First-principles data

Pd at the Mo(110)/TiN(111) coincidence interface with N-terminated TiN, solute coverage 1 atom per 0.98 nm², 14:13 coincidence cell, 0.8° rotation, TiN strained 0.2% and -2.7% | DFT-PBEsol (remark: the same calculation in r2SCAN missed its lab check; an idealized interface, with no sites tried inside the TiN; the fracture surfaces are metastable) | Rice-Wang change in the work of separation per solute atom (negative if embrittling) (solute on the Mo fracture surface) -1.01 eV
C-for-Si substitutional defect at the coincidence heterointerface between C54 TiSi$_{2}$(001) and N-terminated wurtzite AlN(000$\bar{1}$), area per solute 0.79 nm², commensurate at 4:9 surface cells, twist angle of 0.1°, in-plane strains of 2.5% and 1.9% in AlN, lattice axes labelled a < b < c | DFT (r2SCAN) (remark: this method missed its lab check; an idealized interface, with no sites tried inside the AlN; a lower, rearranged form isn't counted; the conductor would break within itself first; the fracture surfaces are metastable) | Rice-Wang change in the work of separation per solute atom (negative if embrittling) (solute on the TiSi2 fracture surface) -0.47 eV | change in the work of separation per area (solute on the TiSi2 fracture surface) -0.10 J/m²
interfacial H in a coherent heterostructure of Cu(111) and two h-BN layers, solute coverage 1 atom per 0.66 nm², 1:1 coincidence cell, 0° rotation, BN strained 0.7% and 0.7% | RPBE+D4 (remark: the same calculation in r2SCAN missed its lab check; an idealized interface, with no sites tried inside the BN) | Rice-Wang change in the work of separation per solute atom (negative if embrittling) (solute on the Cu fracture surface) -0.20 eV
fluorine at the Σ13 (431)[$\bar{1}$11] symmetric tilt boundary of face-centered cubic Cu, 1 solute atom per 0.98 nm² | DFT (r2SCAN) (remark: only its sign was checked against measurements) | Rice-Wang change in the work of separation per solute atom (negative if embrittling) (solute left where the cleavage finds it) -1.37 eV | change in the work of separation per area (solute left where the cleavage finds it) -0.22 J/m²
Bi segregant at the Σ3 (111)[1$\bar{1}$0] STGB in bcc Mo, 1 solute atom per 0.69 nm² | DFT-PBEsol (remark: only its sign in r2SCAN was checked against measurements) | Rice-Wang change in the work of separation per solute atom (negative if embrittling) (solute at its most stable site on either fracture surface) -2.75 eV
Mg-segregated Ru(0001)/3C-SiC(111) coincidence interface, Si-terminated, solute coverage 1 atom per 0.76 nm², 4:3 coincidence cell, 30° rotation, SiC strained 1.4% and 1.4% | DFT-PBEsol (remark: the same calculation in r2SCAN missed its lab check; an idealized interface, with no sites tried inside the SiC) | Rice-Wang change in the work of separation per solute atom (negative if embrittling) (solute on the Ru fracture surface) -0.71 eV
Sb at the coincidence interface of Cu(111) with bcc Ta(110), one solute atom per 0.78 nm², matched at 14:10 surface cells, rotated by 10.2°, Ta strained by 3.1% and -2.7% | DFT (r2SCAN) (remark: this method missed its lab check; an idealized interface, with no sites tried inside the Ta; the conductor would break within itself first) | Rice-Wang change in the work of separation per solute atom (negative if embrittling) (solute on the Cu fracture surface) -1.28 eV | change in the work of separation per area (solute on the Cu fracture surface) -0.26 J/m²
V at the Rh Σ11 (113) symmetric tilt GB with [1$\bar{1}$0] tilt axis (fcc), 1 solute atom per 0.84 nm² | DFT (r2SCAN) (remark: only its sign was checked against measurements) | Rice-Wang change in the work of separation per solute atom (negative if embrittling) (solute left where the cleavage finds it) 0.20 eV | change in the work of separation per area (solute left where the cleavage finds it) 0.04 J/m²
Mg substituting for Sc at the Σ11 (113)[1-10] symmetric tilt grain boundary in L12 Al3Sc, one solute atom per 1.11 nm² | RPBE (remark: not checked against measurements) | Rice-Wang change in the work of separation per solute atom (negative if embrittling) (solute at its most stable site on either fracture surface) -0.50 eV
B segregant at the Ti-terminated Cu(111)/TiN(111) coincidence interface, solute coverage 1 atom per 0.66 nm², 4:3 coincidence cell, 30° rotation, TiN strained -2.4% and -2.4% | DFT (r2SCAN) (remark: this method missed its lab check; an idealized interface, with no sites tried inside the TiN; the conductor would break within itself first) | Rice-Wang change in the work of separation per solute atom (negative if embrittling) (solute on the TiN fracture surface) 0.47 eV | change in the work of separation per area (solute on the TiN fracture surface) 0.11 J/m²
Ti substituting for Si at the coincidence interface of tetragonal MoSi2(110) with Ti-terminated TiN(111), solute coverage 1 atom per 0.71 nm², 4:9 coincidence cell, 0.1° rotation, TiN strained 0.9% and 0.6% | DFT-PBEsol (remark: the same calculation in r2SCAN missed its lab check; an idealized interface, with no sites tried inside the TiN; the conductor would break within itself first) | Rice-Wang change in the work of separation per solute atom (negative if embrittling) (solute on the MoSi2 fracture surface) -0.79 eV
Co in place of Al at the coincident-lattice interface between the Al-terminated (001) face of θ-CuAl$_{2}$ and the N-terminated (0001) face of WC-type TaN, solute coverage 1 atom per 1.08 nm², 3:15 coincidence cell, 15° rotation, TaN strained 0.1% and -3.7% | DFT (r2SCAN) (remark: this method missed its lab check; an idealized interface, with no sites tried inside the TaN; may depend strongly on the coverage; the conductor would break within itself first; the fracture surfaces are metastable) | Rice-Wang change in the work of separation per solute atom (negative if embrittling) (solute on the CuAl2 fracture surface) -0.82 eV | change in the work of separation per area (solute on the CuAl2 fracture surface) -0.12 J/m²
W_Al at the Al$_{3}$Sc(111)//Ti(0001) CSL interface, one solute atom per 0.87 nm², with Ti strained -1.6% and -1.6% to fit a 1:4 surface-cell match at 0° rotation | RPBE (remark: the same calculation in r2SCAN missed its lab check; an idealized interface, with no sites tried inside the Ti; the conductor would break within itself first) | Rice-Wang change in the work of separation per solute atom (negative if embrittling) (solute on the Ti fracture surface) 2.25 eV
Cl at the coincidence interface between Ru(0001) and bilayer graphene, one solute atom per 0.82 nm², matched at 13:16 surface cells, rotated by 13.9°, graphene strained by -1% and -1% | rev-vdW-DF2 (remark: the same calculation in r2SCAN missed its lab check; an idealized interface, with no sites tried inside the graphene) | Rice-Wang change in the work of separation per solute atom (negative if embrittling) (solute on the graphene fracture surface) -0.16 eV
Ru at the coherent interface of Ir(111) with Ru(0001), one solute atom per 0.77 nm², with Ru strained 0.5% and 0.5% to fit a 1:1 surface-cell match at 0° rotation | DFT (r2SCAN) (remark: this method missed its lab check; an idealized interface, with no sites tried inside the Ru; the conductor would break within itself first) | Rice-Wang change in the work of separation per solute atom (negative if embrittling) (solute on the Ru fracture surface) 1.43 eV | change in the work of separation per area (solute on the Ru fracture surface) 0.30 J/m²
interstitial B atom at the Σ9 (221)[1$\bar{1}$0] symmetric tilt boundary of CsCl-structured RuAl, 1 solute atom per 0.80 nm² | DFT (r2SCAN) (remark: not checked against measurements; the fracture surfaces are metastable) | Rice-Wang change in the work of separation per solute atom (negative if embrittling) (solute left where the cleavage finds it) 0.21 eV | change in the work of separation per area (solute left where the cleavage finds it) 0.04 J/m² | free-surface segregation energy from an interstitial site in bulk RuAl (negative if bound) (solute left where the cleavage finds it) -1.57 eV